CuPtLa$_{2}$ (Pmc2$_{1}$) by r2SCAN => ⟨q$_{Bader}$⟩(La) 1.33 e, ⟨q$_{Bader}$⟩(Pt) -1.72 e, ⟨q$_{Bader}$⟩(Cu) -0.93 e